LC-ωPBE run on near-interface Si dangling-bond defect backed by one Si and two O in SiO2 on Si(110), 1.4 Å into the amorphous SiO2 from interface 1, total charge 0, reaction: Si• + NH3 → Si-NH2 + H (remark: one path at one site in one model; the released atom ends up bonded, not free; an end point may not be fully relaxed; more than one step, with one saddle converged; not checked against measurements) finished: relative energy of the transition state (zero: separated neutral dangling bond and NH3 gas molecule) = 0.64 eV